Simulation summary

crystal  case  method  remark  open-circuit LA velocity along c, v$_{L}$^D [km s⁻¹]
In-doped wurtzite AlN with In on 8.33% of cation sites  (0001) film, +2% biaxial strain, one Al$_{44}$In$_{4}$N$_{48}$ SQS  DFT (LDA)  not checked against measurements  9.69
w-AlN with 6.25% Hf and 2.08% compensating vacancies on the cation sublattice  (0001) film, -3% biaxial strain, one Al$_{44}$Hf$_{3}$N$_{48}$ SQS  r2SCAN+rVV10  not checked against measurements  10.28
wurtzite GaN with Be on 4.17% of the cation sites and Ti on 4.17% of the cation sites  stress-free, one quasi-random Ga44Be2Ti2N48 cell  DFT (LDA)  not checked against measurements  8.10
La-doped wurtzite GaN with La on 8.33% of cation sites  (0001) film, +1% biaxial strain, one Ga$_{44}$La$_{4}$N$_{48}$ SQS  DFT (LDA)  not checked against measurements  7.33
Ca-doped wurtzite ZnO with Ca on 41.7% of cation sites  zero external stress, random alloy modelled by one Zn$_{28}$Ca$_{20}$O$_{48}$ SQS  DFT-PBEsol  not checked against measurements  5.57
La-doped wurtzite GaN with La on 16.7% of cation sites  (0001) film, +1% biaxial strain, one Ga$_{40}$La$_{8}$N$_{48}$ SQS  DFT-r2SCAN  not checked against measurements  6.80
magnesium- and germanium-codoped wurtzite AlN, with 8.33% and 8.33% of cation sites occupied, respectively  zero external stress, random alloy modelled by one Al$_{40}$Mg$_{4}$Ge$_{4}$N$_{48}$ SQS  DFT (LDA)  -  10.31
w-Al$_{0.75}$Sc$_{0.25}$N with 6.25% Hf and 2.08% compensating vacancies on the cation sublattice  (0001) film, +2% biaxial strain, one Al$_{32}$Sc$_{12}$Hf$_{3}$N$_{48}$ SQS  DFT-r2SCAN  not checked against measurements  8.02
zinc- and germanium-codoped wurtzite GaN, with 16.7% and 16.7% of cation sites occupied, respectively  zero external stress, random alloy modelled by one Ga$_{32}$Zn$_{8}$Ge$_{8}$N$_{48}$ SQS  r2SCAN+rVV10  not checked against measurements  7.96
Yb-doped wurtzite AlN with Yb on 33.3% of cation sites  zero external stress, random alloy modelled by one Al$_{32}$Yb$_{16}$N$_{48}$ SQS  DFT-HSE06  -  6.65
Sc-doped wurtzite AlN with Sc on 8.33% of cation sites  (0001) film, +3% biaxial strain, one Al$_{44}$Sc$_{4}$N$_{48}$ SQS  r2SCAN+rVV10  not checked against measurements  9.83
In-doped wurtzite GaN with In on 41.7% of cation sites  zero external stress, random alloy modelled by one Ga$_{28}$In$_{20}$N$_{48}$ SQS  DFT-r2SCAN  not checked against measurements  6.97
strontium- and germanium-codoped wurtzite GaN, with 8.33% and 8.33% of cation sites occupied, respectively  zero external stress, random alloy modelled by one Ga$_{40}$Sr$_{4}$Ge$_{4}$N$_{48}$ SQS  DFT-r2SCAN  not checked against measurements  7.42
Sc-doped wurtzite AlN with Sc on 41.7% of cation sites  (0001) film, -1% biaxial strain, one Al$_{28}$Sc$_{20}$N$_{48}$ SQS  DFT-PBEsol  not checked against measurements  8.11
wurtzite ZnO with Mg on 50% of the cation sites  stress-free, one quasi-random Zn24Mg24O48 cell  DFT (LDA)  not checked against measurements  7.08
wurtzite Al$_{0.67}$Sc$_{0.33}$N:Be (12.5% of cation sites) with compensating N vacancies (4.17% of N sites)  zero external stress, random alloy modelled by one Al$_{26}$Sc$_{16}$Be$_{6}$N$_{46}$ SQS  DFT (LDA)  -  8.25
Nd-doped wurtzite GaN with Nd on 25% of cation sites  zero external stress, random alloy modelled by one Ga$_{36}$Nd$_{12}$N$_{48}$ SQS  r2SCAN+rVV10  not checked against measurements  6.44
wurtzite AlN carrying Be on the cation sublattice at 2.08% site occupancy and O on the anion sublattice at 2.08% site occupancy  zero external stress, random alloy modelled by one Al$_{47}$BeN$_{47}$O SQS  r2SCAN+rVV10  -  11.21
Lu-doped wurtzite GaN with Lu on 8.33% of cation sites  (0001) film, 0% biaxial strain, one Ga$_{44}$Lu$_{4}$N$_{48}$ SQS  DFT (LDA)  not checked against measurements  7.28
wurtzite GaN with Li on 8.33% of the cation sites and Si on 16.7% of the cation sites  stress-free, one quasi-random Ga36Si8Li4N48 cell  DFT-PBEsol  not checked against measurements  8.24
calcium- and tin-codoped wurtzite GaN, with 25% and 25% of cation sites occupied, respectively  zero external stress, random alloy modelled by one Ga$_{24}$Ca$_{12}$Sn$_{12}$N$_{48}$ SQS  DFT-HSE06  not checked against measurements  6.57
zinc- and titanium-codoped wurtzite Al$_{0.75}$Sc$_{0.25}$N, with 8.33% and 8.33% of cation sites occupied, respectively  zero external stress, random alloy modelled by one Al$_{28}$Sc$_{12}$Ti$_{4}$Zn$_{4}$N$_{48}$ SQS  DFT-HSE06  -  8.52
La-doped wurtzite Al$_{0.67}$Sc$_{0.33}$N with La on 16.7% of cation sites  (0001) film, -1% biaxial strain, one Al$_{24}$Sc$_{16}$La$_{8}$N$_{48}$ SQS  DFT-PBEsol  not checked against measurements  7.16
wurtzite GaN with Gd on 16.7% of the cation sites  (0001) film at +1% biaxial strain, one quasi-random Ga40Gd8N48 cell  r2SCAN+rVV10  not checked against measurements  6.69
magnesium- and niobium-codoped wurtzite GaN, with 16.7% and 8.33% of cation sites occupied, respectively  zero external stress, random alloy modelled by one Ga$_{36}$Mg$_{8}$Nb$_{4}$N$_{48}$ SQS  r2SCAN+rVV10  not checked against measurements  7.63
wurtzite GaN carrying Zn on the cation sublattice at 2.08% site occupancy and O on the anion sublattice at 2.08% site occupancy  zero external stress, random alloy modelled by one Ga$_{47}$ZnN$_{47}$O SQS  DFT-HSE06  not checked against measurements  8.12
calcium- and titanium-codoped wurtzite GaN, with 4.17% and 4.17% of cation sites occupied, respectively  zero external stress, random alloy modelled by one Ga$_{44}$Ca$_{2}$Ti$_{2}$N$_{48}$ SQS  DFT-r2SCAN  not checked against measurements  7.83
In-doped wurtzite AlN with In on 33.3% of cation sites  (0001) film, +3% biaxial strain, one Al$_{32}$In$_{16}$N$_{48}$ SQS  DFT-r2SCAN  not checked against measurements  7.95
zinc- and hafnium-codoped wurtzite GaN, with 16.7% and 16.7% of cation sites occupied, respectively  (0001) film, 0% biaxial strain, one Ga$_{32}$Zn$_{8}$Hf$_{8}$N$_{48}$ SQS  r2SCAN+rVV10  not checked against measurements  6.49
magnesium- and hafnium-codoped wurtzite AlN, with 8.33% and 8.33% of cation sites occupied, respectively  zero external stress, random alloy modelled by one Al$_{40}$Mg$_{4}$Hf$_{4}$N$_{48}$ SQS  r2SCAN+rVV10  -  9.17
wurtzite AlN with Zn on 4.17% of the cation sites and Si on 4.17% of the cation sites  stress-free, one quasi-random Al44Zn2Si2N48 cell  r2SCAN+rVV10  -  11.00
wurtzite AlN with Mg on 16.7% of the cation sites and Si on 16.7% of the cation sites  (0001) film at +1% biaxial strain, one quasi-random Al32Mg8Si8N48 cell  DFT (LDA)  not checked against measurements  10.31